Computed values

formula  symmetry  system  functional  remark  result
Ga6TeSe5  -  2D form  DFT (PBEsol)  -  mean nearest-neighbour distance 2.472 Å; thickness between the outermost atoms 4.979 Å; cell parameter a 6.584 Å; average nearest-neighbor distance around Se (CN = 3) 2.475 Å; average nearest-neighbor distance around Te (CN = 3) 2.639 Å
VCr2AlO6  R3  -  HSEsol  not the ground state  largest single-site spin moment (m_max) 2.498 Bohr magnetons
rhombohedral ordered In0.75Ga0.25P(11-20)  R3m, rhombohedral  thickness t = 8.2 Å  PBE+D3  doubtful: it includes the strain energy of another functional's geometry  γ_surf 0.77 J m-2
rhombohedral PbCaTe2(11-20)  R-3m, rhombohedral  thickness t = 9.0 Å  TPSS  -  valence band maximum below the vacuum level 4.67 eV
SnO2  P3221  (0001) surface, 10.6 Å film  DFT (PBE)  -  mean nearest-neighbour distance 1.961 Å; extent of the slab's atomic coordinates along the surface normal 8.198 Å; shortest nearest-neighbor distance 1.936 Å
V2AlC MAX phase  P63/mmc  Si substituting for Al, 1 in 8  PET-MAD-S 1.6 (machine-learned potential)  -  substitution energy E_sub -0.02 eV
CoCu2Al  R-3m  neutral Cu vacancy, 36-atom cell  DFT (PBEsol)  -  mean outward relaxation of the nearest neighbours around the defect -0.025 Å; largest atomic shift in the host crystal 0.045 Å
WMoSe3Te  Pmn21  sheet, 1 layer  PBE+D3(BJ)  -  directional harmonic mean hole mass ⟨1/m_h*⟩⁻¹ 0.596 m_0